First-principles data

Formula; Case; Functional; Mean separation of the defect's phosphorus atom from 4 neighbouring gallium atoms [Å]
gallium nitride (GaN); As-P pair (As_N–P_N), q = 0, point group C1; PBEsol at r2SCAN's lattice; 2.200